DFT results

| Formula | Case | Theory | Remark | Average length of the stretching bonds [angstrom] |
|---|---|---|---|---|
| hydroxylated α-cristobalite SiO₂(101) (single silanols, 4.9 OH/nm²) | band of the O-H stretch of OH bonded to Hf (one mode per cell) at the reacting site after the step Hf-O-H* + Hf(NMe2)4 → Hf-O-Hf(NMe2)3* + HNMe2 (earlier: HfCl4 binds at O-H and loses Cl as HCl, then H2O replaces the grafted group's Cl with OH, releasing HCl (three times)), in-plane cell area of 1.6 nm² | rev-vdW-DF2 | the product may have lower forms | 0.968 |